compound & system & theory & remark & increase in resistance-area product over the clean boundary [fΩ m²] & area-specific resistance [fΩ m²] & average probability of electron reflection [%] & Landauer conductance per unit area [×10¹⁵ S/m²] \\
\hline
Ti substituting for Sc at the Σ3 (112)[1-10] symmetric tilt grain boundary of L1₂ Al3Sc & 1.22 solute atoms per nm² & r2SCAN + Landauer transport & this method missed its lab check on pure metals' clean boundaries; may not be converged & 0.040 & 1.81 & 50.5 & 0.2784 \\
S at the Σ3 (112)[1-10] symmetric tilt grain boundary (coherent twin) in bcc W & substituting for W, 2.71 solute atoms per nm² & r2SCAN + Landauer transport & this method missed its lab check on pure metals' clean boundaries; may not be converged & 0.33 & 1.33 & 52.6 & 0.3968 \\
hydrogen at a Σ7 (321)[-111] symmetrical tilt grain boundary in face-centered cubic iridium & interstitial, 1.21 solute atoms per nm² & LAK + Landauer transport & the same calculation in r2SCAN missed its lab check on pure metals' clean boundaries; may not be converged & -0.037 & 0.780 & 60.6 & 0.7771 \\
Ni solute at the bcc Mo Σ3 (110) twist boundary & substituting for Mo, 2.37 solute atoms per nm² & LAK + Landauer transport & the same calculation in r2SCAN missed its lab check on pure metals' clean boundaries; may not be converged & 0.091 & 0.883 & 49.5 & 0.5611 \\